{"formula": "CH₂-adsorbed α-quartz SiO₂ (0001) surface, 9.7 geminal silanol groups/nm²", "case": "coverage 0.70 per nm², intact", "xc": "r2SCAN+rVV10", "remark": "at best metastable, as a reacted form is lower in r2SCAN+rVV10", "d_min(C_ads-Si_surf) [Å]": 2.06, "d_min(C_ads-O_surf) [Å]": 1.58, "maximum change in C–H bond length upon adsorption [Å]": 0.009}
{"formula": "amorphous InGaZnO4 of low density (5.53 g/cm³)", "case": "Zn atom (bonded to 4 O at 1.88 to 2.15 Å), defect-free, quenched sample 4", "xc": "LAK on r2SCAN geometries", "remark": "such values missed their lab check; a learned potential made the glass", "C_Q(⁶⁷Zn) [MHz]": 34.3}